DFT results

We ran one-shot HSE06 on r2SCAN+rVV10 orbitals and geometries on a slab model of the orthorhombic Pca21 HfO2 (101) surface (free-standing, 8 cation layers) (polar axis c, in-plane lattice relaxed, with areas as cut, with 1 × (OH⁻ added on the positive face and H⁺ added on the negative face) per 36 Å² cell) (remark: not checked against measurements) and found that its surface energy γ (mean of both faces, relative to the crystal and free H2O at 0 K) is 1.2 J/m², its energy above the monoclinic bulk (space group P21/c), with H2O referenced to the free molecule at 0 K is 404.5 meV per cation and its bulk energy difference ΔE, parent phase minus monoclinic (P21/c) phase is 71.9 meV per cation.